InI in Cmcm, +1.6% uniaxial strain along [010], other dimensions held | DFT (r2SCAN) | mean distance to the nearest neighbour 3.241 Å | shortest distance from I to its first shell of neighbours 3.241 Å | longest distance from I to its first shell of neighbours 3.474 Å
SrSe in Fm-3m, on the lattice of SrTe | DFT (r2SCAN) | mean distance to the nearest neighbour 3.356 Å | mean distance from the Se site to its 6 nearest neighbours 3.356 Å
SnSi2O6 in C222, on the lattice of GeSi2O6 | DFT-PBE | mean distance to the nearest neighbour 1.640 Å | mean distance from the Sn site to its 4 nearest neighbours 1.931 Å
Tl2Ga2SeSTe2, ultrathin sheet | DFT-PBE | mean distance to the nearest neighbour 2.674 Å | height between the outermost atoms 5.299 Å | lattice constant a 4.124 Å | lattice constant b 7.138 Å | mean distance from the Tl site to its 4 nearest neighbours 2.685 Å
BaCu2S3 in Cmcm, on the lattice of BaFe2S3 | DFT-PBEsol | mean distance to the nearest neighbour 2.382 Å | mean distance from the Cu site to its 4 nearest neighbours 2.250 Å
Sc4SiOCl4, ultrathin sheet | DFT-PBEsol | mean distance to the nearest neighbour 2.467 Å | height between the outermost atoms 6.087 Å | lattice constant a 3.493 Å | lattice constant b 6.144 Å | mean distance from the Si site to its 6 nearest neighbours 2.527 Å
rock-salt SnAs in Fm-3m, +1.2% shear strain between [110] and [001] | DFT-PBEsol | mean distance to the nearest neighbour 2.859 Å | shortest distance from As to its first shell of neighbours 2.859 Å | longest distance from As to its first shell of neighbours 2.859 Å
ZrSn3Se8 in P-3m1, +3% uniaxial strain along [1-100], other dimensions held | PBE+D3(BJ) | mean distance to the nearest neighbour 2.721 Å | shortest distance from Se to its first shell of neighbours 2.713 Å | longest distance from Se to its first shell of neighbours 2.778 Å
cuprite Cu2O, +1.5% uniaxial strain along [001], other dimensions held | DFT-PBE | mean distance to the nearest neighbour 1.881 Å | shortest distance from O to its first shell of neighbours 1.881 Å | longest distance from O to its first shell of neighbours 1.881 Å
Sn4GeS5Se5 in P3m1, -3% uniaxial strain along [11-20], other dimensions held | PBE+D3(BJ) | mean distance to the nearest neighbour 2.592 Å | shortest distance from Ge to its first shell of neighbours 2.470 Å | longest distance from Ge to its first shell of neighbours 2.537 Å
Zr3SiO8 in Amm2, on the lattice of Zr3TiO8 | DFT-PBEsol | mean distance to the nearest neighbour 1.940 Å | mean distance from the Si site to its 4 nearest neighbours 1.856 Å
SnSi3 in Pmn21, on the lattice of GeSi3 | DFT-PBE | mean distance to the nearest neighbour 2.329 Å | mean distance from the Sn site to its 4 nearest neighbours 2.502 Å
Hf3ZrSe8, ultrathin sheet, +6% uniaxial strain along a shortest lattice vector | DFT-PBE | mean distance to the nearest neighbour 2.675 Å | height between the outermost atoms 3.075 Å | shortest distance from Se to its first shell of neighbours 2.671 Å | longest distance from Se to its first shell of neighbours 2.744 Å | transverse strain in the plane -1.236 %
CdCrMnO4 in C2/c, +3.6% shear strain between [100] and [010] | DFT-PBEsol | mean distance to the nearest neighbour 1.963 Å | shortest distance from O to its first shell of neighbours 1.889 Å | longest distance from O to its first shell of neighbours 2.239 Å
Mn3NiN in Pm-3m, +1.5% uniaxial strain along [001], other dimensions held | DFT-PBEsol | mean distance to the nearest neighbour 2.025 Å | shortest distance from Mn to its first shell of neighbours 1.865 Å | longest distance from Mn to its first shell of neighbours 1.893 Å
Al5P2As3 in Imm2, on the lattice of Ga5P2As3 | DFT (r2SCAN) | mean distance to the nearest neighbour 2.397 Å | mean distance from the Al site to its 4 nearest neighbours 2.417 Å
TiSnTeSSe2, ultrathin sheet, +2% biaxial strain in its plane | DFT-PBE | mean distance to the nearest neighbour 2.571 Å | height between the outermost atoms 3.570 Å | shortest distance from Ti to its first shell of neighbours 2.302 Å | longest distance from Ti to its first shell of neighbours 2.998 Å
InGa2AlO6 in Cm, +1.5% biaxial strain in the (010) plane, other dimensions held | DFT-PBEsol | mean distance to the nearest neighbour 1.893 Å | shortest distance from O to its first shell of neighbours 1.827 Å | longest distance from O to its first shell of neighbours 2.179 Å
Ca2HfRuO6 in C2/m, on the lattice of Sr2HfRuO6 | DFT-PBE | mean distance to the nearest neighbour 2.127 Å | mean distance from the Ca site to its 12 nearest neighbours 2.877 Å
Ti3Co2Al2 in C2/m, +1.5% biaxial strain in the (001) plane, other dimensions held | DFT-PBEsol | mean distance to the nearest neighbour 2.534 Å | shortest distance from Al to its first shell of neighbours 2.496 Å | longest distance from Al to its first shell of neighbours 3.236 Å
Mn2SeTe in P-4m2, on the lattice of Zn2SeTe | DFT-PBE | mean distance to the nearest neighbour 2.542 Å | mean distance from the Mn site to its 4 nearest neighbours 2.585 Å
SnO in P4/nmm, on the lattice of PbO | r²SCAN+rVV10 | mean distance to the nearest neighbour 2.278 Å | mean distance from the Sn site to its 4 nearest neighbours 2.278 Å
ZrSn3S8 in C2/m, +1% uniaxial strain along [010], other dimensions held | PBE+D3(BJ) | mean distance to the nearest neighbour 2.576 Å | shortest distance from S to its first shell of neighbours 2.564 Å | longest distance from S to its first shell of neighbours 2.624 Å
wurtzite InAs in P63mc, +1% biaxial strain in the (0001) plane, other dimensions held | DFT-PBEsol | mean distance to the nearest neighbour 2.649 Å | shortest distance from In to its first shell of neighbours 2.649 Å | longest distance from In to its first shell of neighbours 2.650 Å
AlSb in F-43m, -3.6% biaxial strain in the (001) plane, other dimensions held | DFT-PBE | mean distance to the nearest neighbour 2.634 Å | shortest distance from Al to its first shell of neighbours 2.634 Å | longest distance from Al to its first shell of neighbours 2.634 Å
Sn2Si5C2Ge5 in R3m, +2% uniaxial strain along [0001], other dimensions held | DFT-PBE | mean distance to the nearest neighbour 2.293 Å | shortest distance from Si to its first shell of neighbours 1.926 Å | longest distance from Si to its first shell of neighbours 2.457 Å
TaNbAsP in Imm2, +2.4% biaxial strain in the (001) plane, other dimensions held | DFT-PBE | mean distance to the nearest neighbour 2.603 Å | shortest distance from Ta to its first shell of neighbours 2.564 Å | longest distance from Ta to its first shell of neighbours 2.664 Å
In2AlAs3 in P3m1, on the lattice of In2AlSb3 | DFT-PBE | mean distance to the nearest neighbour 2.764 Å | mean distance from the As site to its 4 nearest neighbours 2.816 Å
ZnO, sheet, +1.5% biaxial strain in its plane | DFT-PBEsol | mean distance to the nearest neighbour 2.019 Å | height between the outermost atoms 0.000 Å | shortest distance from O to its first shell of neighbours 2.019 Å | longest distance from O to its first shell of neighbours 2.019 Å
TiIr2PtSi4 in Pm, -3% uniaxial strain along [010], other dimensions held | DFT (r2SCAN) | mean distance to the nearest neighbour 2.391 Å | shortest distance from Ti to its first shell of neighbours 2.529 Å | longest distance from Ti to its first shell of neighbours 2.667 Å
Lu2O3 in P-3m1, on the lattice of La2O3 | DFT-PBE | mean distance to the nearest neighbour 2.378 Å | mean distance from the Lu site to its 7 nearest neighbours 2.538 Å
D022 NbAl3 in I4/mmm, +1.5% shear strain between [110] and [001] | DFT-PBEsol | mean distance to the nearest neighbour 2.701 Å | shortest distance from Al to its first shell of neighbours 2.699 Å | longest distance from Al to its first shell of neighbours 2.888 Å